crystal & space group & system & method & remark & result \\
\hline
WGeSi(100) surface & I4mm & 8.1 Å film & PBEsol & - & average nearest-neighbor distance 2.580 Å; distance between the top and bottom atomic planes of the slab 6.686 Å; minimum interatomic distance 2.507 Å \\
Cu2InAlO4 & P-3m1 & (11-20) surface, 4.6 Å film & PBEsol & - & average nearest-neighbor distance 1.850 Å; distance between the top and bottom atomic planes of the slab 3.310 Å; minimum interatomic distance 1.780 Å \\
TiTaSi2 & P-6m2 & (010) surface, 7.3 Å film & PBEsol & - & average nearest-neighbor distance 2.585 Å; distance between the top and bottom atomic planes of the slab 5.638 Å; minimum interatomic distance 2.548 Å \\
ThCu$_{2}$Si$_{2}$ (thorium copper silicide) & P4/nmm & (100) slab, 8.2 Å film & r2SCAN & - & average nearest-neighbor distance 2.500 Å; distance between the top and bottom atomic planes of the slab 6.381 Å; minimum interatomic distance 2.340 Å \\
tetragonal hafnium oxide(100) surface & - & 10.8 Å film & PBE & - & average nearest-neighbor distance 2.037 Å; distance between the top and bottom atomic planes of the slab 9.421 Å; minimum interatomic distance 2.012 Å \\
1T-SnSSe & - & freestanding sheet, 1 layer & PBE+D3(BJ) & - & average nearest-neighbor distance 2.643 Å; distance between the outermost atomic planes 3.088 Å; lattice parameter a 3.747 Å \\
SrCo2P2 & I4/mmm & (101) surface, 7.1 Å film & PBEsol & - & average nearest-neighbor distance 2.323 Å; distance between the top and bottom atomic planes of the slab 5.992 Å; minimum interatomic distance 2.100 Å \\
C49 TiSi2 & Cmcm & (001) surface, 5.3 Å film & r2SCAN & - & average nearest-neighbor distance 2.476 Å; distance between the top and bottom atomic planes of the slab 3.773 Å; minimum interatomic distance 2.352 Å \\
MnNi$_{3}$ intermetallic & - & (111)-oriented film, about 8 Å thick, with Co for the outermost Ni & PBEsol & - & average nearest-neighbor distance 2.455 Å; distance between the outermost atomic planes 6.270 Å; nearest-neighbour separation between a substitutional atom and the host film 2.451 Å \\
HfNbC$_{2}$ (hafnium niobium carbide) & R$\bar{3}$m & (11$\bar{2}$0) slab, 9.7 Å film & PBE & - & average nearest-neighbor distance 2.177 Å; distance between the top and bottom atomic planes of the slab 7.964 Å; minimum interatomic distance 2.089 Å \\
AgAl3 & R-3m & (010) surface, 8.7 Å film & PBEsol & - & average nearest-neighbor distance 2.734 Å; distance between the top and bottom atomic planes of the slab 7.122 Å; minimum interatomic distance 2.709 Å \\
RuPb$_{2}$ intermetallic & P4$_{2}$/mnm & (100) slab, 13.5 Å film & PBEsol & - & average nearest-neighbor distance 2.669 Å; distance between the top and bottom atomic planes of the slab 11.21 Å; minimum interatomic distance 2.603 Å \\
brookite (titanium dioxide) & - & (010) slab, 9.2 Å film & PBEsol & - & average nearest-neighbor distance 1.850 Å; distance between the top and bottom atomic planes of the slab 8.821 Å; minimum interatomic distance 1.787 Å \\
C14 TiFe$_{2}$(10$\bar{1}$0) surface & - & 7.9 Å film & LDA & - & average nearest-neighbor distance 2.373 Å; distance between the top and bottom atomic planes of the slab 6.655 Å; minimum interatomic distance 2.190 Å \\
Fe$_{2}$PCl & P4mm & freestanding sheet, 2 layers & rev-vdW-DF2 & doubtful & average nearest-neighbor distance 2.186 Å; distance between the outermost atomic planes 7.483 Å; avg. interlayer spacing 5.005 Å \\
Si$_{2}$CGe(11$\bar{2}$0) surface & R3m & 10.1 Å film & PBEsol & - & average nearest-neighbor distance 2.017 Å; distance between the top and bottom atomic planes of the slab 10.24 Å; minimum interatomic distance 1.832 Å \\